Simulation summary

| Formula | Symmetry | System | Method | Remark | ¹⁷O A-tensor eigenvalue of smallest magnitude [MHz] | Intermediate-magnitude principal value of the ¹⁷O hyperfine tensor [MHz] | Principal component of A(¹⁷O) with the largest absolute value [MHz] | Core contribution to the ¹⁷O Fermi contact term [MHz] |
|---|---|---|---|---|---|---|---|---|
| orthorhombic hafnium oxide (HfO2) | Pca2_1 | (N_O + Si_Hf) complex, charge 0, spin 1/2, on the O site with 3 Hf at a mean 2.10 Å, about C1 symmetry, nucleus: O with 4 Hf at 2.11 to 2.27 Å, 2.88 Å from the atom with the most spin | DFT-HSE06 | this charge is never the stable one; the electron may be partly the host's own | -3.63 | -3.66 | -12.4 | 2.10 |
| α-Al2O3 | R-3c | (Ge_Al + La_Al) complex, charge 0, spin 1/2, about C1 symmetry, nucleus: O with 3 Al at 1.82 to 1.97 Å and 1 Ge at 1.96 Å, 1.96 Å from the atom with the most spin | DFT-HSE06 | this charge is never the stable one | -94.9 | -95.2 | -152 | 14.0 |
| monoclinic ZrO2 | P21/c | Ca on Zr's site next to interstitial H, charge 0, spin 1/2, about C1 symmetry, nucleus: O with 3 Zr at 2.11 to 2.17 Å and 1 O at 2.30 Å, 2.3 Å from the atom with the most spin | DFT-HSE06 | this charge is never the stable one | -1.70 | -2.68 | -157 | 44.2 |
| monoclinic Ga2O3 | - | (Fe_Ga + Zn_Ga) complex, charge +2, spin 3, on the Ga site with 4 O at a mean 1.84 Å and the Ga site with 6 O at a mean 2.00 Å, about C1 symmetry, nucleus: O with 2 Ga at 1.82 to 1.96 Å and 1 Fe at 1.98 Å, 1.98 Å from the atom with the most spin | DFT-HSE06 | the ground state is unsure | -10.1 | -12.6 | -18.8 | 3.69 |
| ordered Hf0.5Zr0.5O2 | Pc | (Ga_Hf + Vac_O) complex, polar orthorhombic phase, Hf and Zr in alternate (001) planes, charge 0, spin 1/2, on the O site with 2 Hf and 1 Zr at a mean 2.11 Å, about C1 symmetry, nucleus: O with 1 Hf at 2.03 Å, 1 Ga at 2.05 Å and 1 Zr at 2.15 Å, 2.05 Å from the atom with the most spin | DFT-HSE06 | this charge is never the stable one | -65.0 | -65.3 | -102 | 9.19 |
| rutile SnO2 | P4_2/mnm | Mn_Sn, charge +1, spin 2, about C2v symmetry, nucleus: O with 1 Mn at 1.92 Å and 2 Sn at 2.09 to 2.11 Å, 1.92 Å from the atom with the most spin, mean of 4 alike | DFT-HSE06 | - | -0.26 | 5.51 | -8.75 | 0.81 |
| MgO | Fm-3m | Ti on Mg's site next to a vacancy of O, charge -1, spin 3/2, about C4v symmetry, nucleus: O with 6 Mg at 2.06 to 2.15 Å, 3.57 Å from the atom with the most spin, mean of 4 alike | DFT-HSE06 | - | -6.43 | -6.51 | -9.55 | 0.55 |
| α-quartz SiO2 | P3221 | Al on Si's site next to interstitial Li, charge -1, spin 1/2, about C1 symmetry, nucleus: O with 2 Si at 1.60 to 1.63 Å, 3.63 Å from the atom with the most spin | DFT-HSE06 | this charge is never the stable one | -24.2 | -24.5 | -36.6 | 2.62 |